Calculated properties

DFT-HSE06 predicts that MgIn2S4 (No. 74) has a theoretical smallest valence-to-conduction band separation at the same k-point of 2.04 eV.
DFT-r2SCAN predicts that ordered K0.5Li0.5PO3 (001) (No. 15) has a VBM depth below vacuum of 6.15 eV.
Boltzmann equation in r²SCAN gives alpha-Na3PS4 a mean phonon Γ/ω at 300 K (r2SCAN BTE) of 11.00 %.
vdW-DF3-opt2 gives 1T-TiSe2 (No. 164) a magnetic moment of 0.00 μ_B/atom.